An O atom (bonded to 1 Ga and 2 Zn; 2.81 Å from the defect) at an O vacancy holding one H (charge -1; as H on metal; the missing O was bonded to 2 Ga and 2 Zn; nearest metals Zn at 2.0 Å, Ga at 2.0 Å, Zn at 2.0 Å, Ga at 2.4 Å and Zn at 3.3 Å) in glassy InGaZnO<sub>4</sub> was studied in r²SCAN (remark: such values missed their lab check; a learned potential made the glass; metals trap two of the electrons, and in HSE06 such forms are almost never as stable as charge +1), where its NQCC C_Q for ¹⁷O equals 4.99 MHz and its quadrupolar asymmetry parameter η<sub>Q</sub> equals 0.56.
Within HSE06, substitutional As on the Ga site in alpha-gallium(III) oxide (zero net charge) is found to have an As–O distance (4th nearest O atom) of 2.18 Å, a k<sub>stretch</sub>(As–O) for the 4th nearest O of 0.0 eV/Å², an As–O distance (5th nearest O atom) of 2.20 Å, a k<sub>stretch</sub>(As–O) for the 5th nearest O of -0.2 eV/Å², an As–O distance (6th nearest O atom) of 2.22 Å and a k<sub>stretch</sub>(As–O) for the 6th nearest O of -0.1 eV/Å².
Within r²SCAN, GaN (wurtzite), B content 8.33% of cation sites ((0001) film, 0% epitaxial strain, one Ga<sub>44</sub>B<sub>4</sub>N<sub>48</sub> SQS supercell) (remark: not checked against measurements) is found to have a squared thickness-mode coupling factor k_t² of 0.7 %.
Within RPBE//r2SCAN+rVV10, the etch step (*O)3SiCl + H2O(g) → (*O)3Si(OH) + HCl(g) (H2O replacing Cl) on α-cristobalite SiO2(101) with 4.9 single silanols per nm² (1.63 nm² cell) (remark: r2SCAN+rVV10 missed its lab check on barriers; a higher saddle may lie on the way) is found to have an energy barrier from the adsorbed reactants to the transition state of 1.26 eV, a relative TS energy (separated reactants = 0) of 0.86 eV and a backward barrier from the surface-bound products of 1.14 eV.
Within RPBE//rev-vdW-DF2, the reaction Ni(dmap)2(g) + 2 SiH4(g) → NiSi2(s) + CH3N(CH3)CH2C(CH3)O(g) + CH3NCH2(g) + 3/2 C2H2(g) + 11/2 H2(g) + H2O(g) (dmap: 1-dimethylamino-2-propoxide) (remark: this method missed its lab check, putting depositions too far uphill) is found to have a reaction energy from total electronic energies of 2.96 eV, a ΔG<sub>rxn</sub> (200 °C, each gas at 1 bar) of -2.87 eV, a ΔG<sub>rxn</sub> (300 °C, each gas at 1 bar) of -3.91 eV and a ΔG<sub>rxn</sub> (400 °C, each gas at 1 bar) of -4.97 eV.
Within r2SCAN ΔSCF on r2SCAN+rVV10 geometries, a C atom (in C12H33HfN4; bonded to 3 H and C; 3.8 Å above the adsorbate-free surface's top heavy atom; one of 3 alike) of reacted Hf(NEtMe)4 (turned into C12H33HfN4 (with H from the slab, on O)) on a-Al<sub>2</sub>O<sub>3</sub> (7.2 OH/nm²) (at a coverage of 0.45/nm²) (remark: its lab check passed, but had no case like this; one small patch, and a learned potential made the glass; the surface is metastable, as it has a lower form; other products may be lower) is found to have a BE(C 1s) relative to E<sub>vac</sub> of the surface prior to adsorption (single-line experimental calibration) of 290.13 eV.
ZrO<sub>2</sub>:Fe (6.25 cat%) in the monoclinic P21/c phase with compensating V_O on 1.56% of sites (0 GPa, Zr<sub>30</sub>Fe<sub>2</sub>O<sub>63</sub> quasirandom supercell, single configuration) was studied in HSE06 (remark: not checked against measurements), where its calculated band gap (counting any defect levels) equals 3.8 eV.
Within PBEsol ΔSCF on r2SCAN geometries, the C–H complex (C<sub>O</sub>–H<sub>i</sub>) in baddeleyite-type hafnia (charge +3, on the O site with 3 Hf at 2.04 to 2.14 Å, atom: Hf with 6 O at 2.04 to 2.17 Å and 1 C at 2.35 Å, 2.2 Å from the defect) (remark: such values missed their lab check, which had only other elements; the frozen core may make Hf's shifts 10 to 20% too large) is found to have a Hf 4f core-level shift relative to the perfect crystal of 0.67 eV.
Within B2GP-PLYP-D3(BJ)//ωB97X-D3(BJ), the gas-phase DI channel e⁻ + YCl<sub>2</sub>Br → 2e⁻ + YCl<sub>2</sub>⁺ + Br (remark: not checked against measurements) is found to have a 0 K thermochemical limit for the reaction of 11.24 eV.
Substitutional Al on the Si site in zircon-type ZrSiO<sub>4</sub> was studied in r²SCAN, where its shortest Al–O separation, defect charge 0 equals 1.71 Å and its Al displacement from the ideal lattice site, charge state 0 equals 0.14 Å.
Substitutional W on the Hf site in HZO (space group Pc, No. 7) (total spin moment of 0 μB in the +2 charge state and 1 μB in the +1 charge state) was studied in DD-r2SCAN (remark: such values missed their lab check), where its emission linewidth at 0 K for electron capture by the +2 charge state equals 0.53 eV.
the reaction CH2C(C)CH* → CH2C(C)C* + H* on Ru(0001) was studied in r2SCAN+rVV10//rev-vdW-DF2 (remark: the same calculation in rev-vdW-DF2 missed its lab check), where its forward activation barrier from the adsorbed reactant equals 0.72 eV.
Within ωB97X-D3(BJ), gaseous SiCl3(SH) (name: trichloro(sulfanyl)silane) is found to have an energy of zero-point vibrations of 0.429 eV, a lowest harmonic vibrational frequency of 118 1/cm and a highest harmonic frequency of 2743 1/cm.
Pca2₁ Hf<sub>0.5</sub>Zr<sub>0.5</sub>O<sub>2</sub> ((111) film, 0% epitaxial strain, one Hf<sub>16</sub>Zr<sub>16</sub>O<sub>64</sub> SQS supercell) was studied in r2SCAN+rVV10, where its ECN of Hf equals 6.8, its mean bond length of hafnium atoms equals 2.133 Å, its ECN of Zr equals 6.8, its mean bond length of zirconium atoms equals 2.145 Å, its ECN of O equals 3.4 and its mean bond length of oxygen atoms equals 2.138 Å.
Within RPBE + defect scattering theory, Au on the Al site in AlAu (space group P2<sub>1</sub>/m, No. 11) (the 2e Al site whose nearest neighbor is Au at 2.61 Å, cell with β = 92°) (remark: not checked against measurements) is found to have an average residual resistivity per at.% over crystal directions, dilute limit of 7.80 μΩ cm per at.%.
gaseous Ru(allyl)Cl(CO)3 (name: (allyl)tricarbonylchlororuthenium) was studied in binary-encounter-Bethe (BEB) theory on Hartree-Fock orbitals with an ωB97M-V threshold (remark: not checked against measurements; Hartree-Fock's electronic state may differ from DFT's), where its total EI cross section (70 eV) equals 21.8 Å², its total EI cross section (100 eV) equals 21.9 Å², its total EI cross section (200 eV) equals 18.1 Å², its total EI cross section (500 eV) equals 11.0 Å² and its total EI cross section (1000 eV) equals 6.75 Å².